crystal & space group & case & method & Ir–O nearest-neighbour bond length for charge +4 [Å] & Δr(Ir) from the lattice site, q = +4 [Å] & Ir–O nearest-neighbour bond length for charge +2 [Å] & Δr(Ir) from the lattice site, q = +2 [Å] & Ir–O nearest-neighbour bond length for charge +1 [Å] & Δr(Ir) from the lattice site, q = +1 [Å] \\
\hline
ordered PbZr₀.₅Ti₀.₅O₃ & R3m & Ir at the Pb position (Ir_{Pb}), Wyckoff 3a site, 9-fold coordinated by O, mean neighbour distance 2.77 Å & r2SCAN & 1.92 & 0.53 & 1.90 & 1.38 & 1.97 & 1.36 \\